{"formula": "Co2PtNi2", "case": "slab cut parallel to the (10-11) plane, about 9 Å thick (on the ordered crystal's own axes)", "xc": "LDA", "work function [eV]": 5.19}
{"formula": "Ta2Mo3", "sg": "P4/mmm, No. 123", "case": "(101) surface, 12.5 Å film", "xc": "r2SCAN", "work function [eV]": 3.63}
{"formula": "PdAgO2", "sg": "P2/m", "case": "(001) surface, 19.6 Å film", "xc": "PBEsol", "work function [eV]": 5.50}
{"formula": "TiSiSb", "case": "(100) film, about 9 Å thick (on the ordered crystal's own axes), with Zr for the outermost Ti", "xc": "HSE06", "work function [eV]": 3.93}